Computed values

According to HSE06 hybrid DFT, interstitial Cr (Cr_i) in β-Ga2O3 (space group No. 12) (remark: a lower state may be missing; this method missed its lab check on levels) has a zero phonon line (electron capture at charge +4) of 3.33 eV, a relaxation energy (electron capture at charge +4) of 1.04 eV, a mean phonon energy (electron capture at charge +4) of 87 meV, a classical barrier to nonradiative capture (electron capture at charge +4) of 1.26 eV, an emission peak if radiative (electron capture at charge +4) of 2.29 eV and an emission width at 300 K (electron capture at charge +4) of 0.73 eV.
At the RPBE-D3//r2SCAN+rVV10 level, Si(100)-(2×1) with one Cl on each dimer atom and adsorbed SnCl4 (coverage 0.85 per nm², intact) (remark: not checked against measurements) shows an adsorption energy (negative if bound) of -0.28 eV.
According to scalar-relativistic ωB97M-V, an isolated neutral Mo–Hf atom pair (lowest electronic state found, head-on collision, by centre-of-mass energy) (remark: not checked against measurements) has a distance of closest approach (at 300 eV) of 0.930 Å, a distance of closest approach (at 1000 eV) of 0.702 Å and a distance of closest approach (at 3000 eV) of 0.519 Å.
According to HSE06+rVV10 on r2SCAN+rVV10 geometries, one Cu atom on free-standing single-layer h-BN with one missing B atom, under 6% biaxial tensile strain (where it lands, in a periodic sheet of 71 atoms) has a highest filled level relative to the vacuum (on the atom's side) of -6.66 eV and a lowest empty level relative to the vacuum (on the atom's side) of -4.71 eV.